When an isolated pair of neutral S and Hg atoms (lowest electronic state found, classical scattering by the repulsive part of the potential, by centre-of-mass energy) is calculated with scalar-relativistic r²SCAN (remark: not checked against measurements), the cross section for momentum transfer at an energy of 100 eV is 4.20 Å², the cross section for momentum transfer at an energy of 300 eV is 2.64 Å², the cross section for momentum transfer at an energy of 1000 eV is 1.44 Å² and the cross section for momentum transfer at an energy of 3000 eV is 0.733 Å². When dissociative electron attachment to gas-phase InClBr2 yielding Cl⁻ and InBr2 is calculated with ωB97M-V//ωB97X-D3(BJ) (remark: not checked against measurements), the 0 K thermochemical limit for the reaction is 0.08 eV.